a shorted metal-ferroelectric-metal structure of Pca2_1 ZrO2(001) with Mo(110) as top and bottom electrodes (t = 10 cation planes, Mo (bcc) strained to film, abrupt, single-domain, P relative to Fm-3m fluorite) was studied in PBEsol on r2SCAN+rVV10 geometries (remark: not checked against measurements), where its Ez in the film (+z along the out-of-plane polarization) equals -0.1 MV/cm. Within HISS, interstitial As in zinc-blende GaAs [F-43m] (net spin 0 μB at charge +1 and 1 μB at charge 0, in a metastable form at charge 0) (remark: such values missed their lab check) is found to have a lattice relaxation energy in charge state +1, starting from the relaxed structure of charge state 0 of 0.87 eV. polar orthorhombic HfO2 (space group Pca2_1) with 3.12% of the cations replaced by Sc and 3.12% by V (fully relaxed Hf30ScVO64 supercell, one special quasi-random structure) was studied in GGA-PBEsol (remark: not checked against measurements), where its theoretical VBM–CBM gap (counting any defect levels) equals 1.6 eV. Cu_i in diamond cubic Si [Fd-3m] (charge 0, spin 1/2, about Td symmetry, nucleus: Cu with 10 Si at 2.42 to 2.76 Å, part of the defect and with the most spin) was studied in r2SCAN on HSE06 geometries (remark: not checked against measurements; probably depends on the cell's size), where its CQ(⁶³Cu) equals 0.00 MHz. An ordered monolayer of the carboxylic acid C13H26O2 (R-COOH → RCOO* + ½ H2, R = dodecyl) on pristine (100) face of ZrN (areal density 3.18 nm⁻², 1-molecule supercell) was studied in optB88-vdW on rev-vdW-DF2 geometries (remark: not checked against measurements), where its energy change per molecule on reaction of the gas with the uncoated surface (negative if energy is released) equals -4.35 eV. Sb_Zr in monoclinic ZrO2 (total spin moment of 0 μB in the +1 charge state and 1 μB in the 0 charge state) was studied in r²SCAN (remark: one charge is never the lowest (negative U); from an extrapolated curve; such barriers missed their lab check, and real ones can be far lower), where its Eb,n (classical, CC diagram, q = +1 before capture) equals 0.01 eV. Within HSE, B on Be's site next to interstitial H in wurtzite BeO [P63mc] (in its lowest form at each charge) (remark: the pair may not be bound; not checked against measurements) is found to have a V_rel (q = +2, EF = VBM) of 3.4 Å^3, a charge-state +2 relaxation volume, Fermi level pinned to the conduction band edge of 19.4 Å^3, a linear strain dependence of the formation energy under in-plane biaxial tension on (001), defect charge +2, Fermi level pinned at the valence band edge of 54 meV/%, a strain derivative of the defect formation energy for uniaxial stress along [100] (tensile strain positive), charge state +2, EF at the VBM, minimum over defect orientations of 18 meV/% and a formation energy change per unit tensile strain under [100] uniaxial stress, highest value over orientations, q = +2, EF at the valence band maximum of 25 meV/%. Within r²SCAN, an arsenic dangling bond backed by two Ga atoms and one As atom, near an Al2O3/GaAs(001) (As-terminated) interface (1.6 Å into the GaAs from interface 2, the lower As-terminated (001) face of GaAs against Al2O3, total charge 0, reaction: among the atoms of As-H + HF, a step that breaks As-H, As-H, Ga-As and Al-F and forms As-As, As-H, Ga-H, Al-F, O-Al and Al-F) (remark: one path at one site in one model; an end point may not be fully relaxed; the path dips below its start; not checked against measurements) is found to have an energy of reaction (final minus initial state) of 0.50 eV. The reaction Si-O + H2S → Si-SH + H-O of one molecule with one Si-O bond in non-crystalline SiOCN with 11 atom % H (represented by Si40O40N18C10H14) (local geometry of one site selected for a low transition state: Si–O 1.63 Å, Si–O–Si 156°, 4 O nearest neighbours at the attacked Si, 2 Si at the leaving O) was studied in rev-vdW-DF2 on r2SCAN+rVV10 geometries (remark: barely checked against measurements; the glass is a bond-switching model; probably about 0.2 eV too low, to judge by coupled cluster on molecules), where its reaction barrier measured from the free molecule and the empty glass equals 0.91 eV and its barrier to reaction from the molecule's energetically most favourable state beside the bond equals 1.47 eV. monolayer NbOI2 in the NbOI2-type structure (-2% strain along the halide-bridged axis only, chain axis clamped, geometry relaxed from a polar starting point) was studied in HSE06 on r2SCAN+rVV10 geometries (remark: not checked against measurements), where its 2D polarization (in-plane) equals 113 pC/m and its effective charge per metal atom averaged over the polar displacement equals 9.4 e. The etch step (*Ge)2(*GeH)GeCl + H2O(g) → (*Ge)2GeCl(OH) + *GeH2 (H2O breaking the Ge-Ge dimer bond) on Ge(100)-(2×1), with one H on each dimer atom (1.28 nm² cell) was studied in RPBE//r2SCAN+rVV10 (remark: r2SCAN+rVV10 missed its lab check on barriers), where its activation barrier relative to the adsorbed reactants equals 1.44 eV, its ETS (relative to separated reactants) equals 1.44 eV and its Ea,rev equals 0.89 eV. Within r2SCAN+rVV10, the reaction H2(g) + Cl* → H* + HCl(g) (exchange with a surface group; the molecule's H atom bonds to the surface group's Cl atom, and the rest of the molecule stays on the surface) at a surface In atom on otherwise bare InP(110) (adjacent P-H group, surface supercell of 1.47 nm²) (remark: the saddle covers only part of the step) is found to have a Bader charge on the reacting In atom in the transition state of 1.07 e and a Bader charge on the reacting Cl atom in the transition state of -0.66 e.